With DFT (r2SCAN), we obtain for tetragonal AuIr4La2Sn3 (P-4m2) an interband ε2 (0.5 eV) of 62, an interband ε2 (0.75 eV) of 35, an interband ε2 (1 eV) of 32, an interband ε2 (1.25 eV) of 32, an interband ε2 (1.5 eV) of 27 and an interband ε2 (2 eV) of 16. Calculations on Cr3Sb(PO4)4 (Pm) with r2SCAN+U yield a field gradient Vzz (Sb) of -11.4 ×10²¹ V/m², a field gradient's asymmetry (Sb) of 0.26, a quadrupole coupling size (Sb) of 150 MHz and a highest NQR line (Sb) of 44.3 MHz. Calculations on La2CuS4 (P21/m) with DFT (r2SCAN) yield a mean Bader charge (La) of 1.92 e, a mean Bader charge (Cu) of 0.48 e and a mean Bader charge (S) of -1.08 e. With DFT (r2SCAN), we obtain for cubic BaNaO6WY (F-43m) a nearest neighbours (W–O) of 1.92 Å, a nearest neighbours (Y–O) of 2.23 Å, a nearest neighbours (Ba–O) of 2.94 Å and a nearest neighbours (Na–O) of 2.94 Å. With DFT (r2SCAN), we obtain for orthorhombic Ag4Ho3Sn4 (Immm) a field gradient Vzz (Ag) of -3.06 ×10²¹ V/m² and a field gradient's asymmetry (Ag) of 0.32. Calculations on monoclinic ScTe4Tl2Y (P2/m) with r2SCAN+rVV10 yield an electron density of states mass of 1.8 m_e, an effective density of conduction states at 300 K of 6.2e+19 per cm³, a distance to the next conduction band of 0.11 eV, a hole mass of 0.21 m_e, a hole density of states mass of 0.21 m_e and an effective density of valence states at 300 K of 2.4e+18 per cm³. Calculations on KCuZrSe3 (Cmcm) with DFT (r2SCAN) yield an electron effective mass of 0.71 m_e. With r2SCAN+U, we obtain for triclinic As2CuFe2H2O10 (P-1) a formation energy of -1.42 eV/atom.